Within r2SCAN+SOC, $\mathrm{V_{Zr}}^{0}$ in Hf$_3$NiSb$_2$Zr$_3$ [P31m, #157] (27-atom host supercell) is found to have a density of states within about 0.4 eV of the Fermi level of 0.783 states/eV per atom.
Within hybrid DFT (HSE06), KRb3Ge2I8 [Amm2, orthorhombic] is found to have a formation energy of -1.12 eV per atom.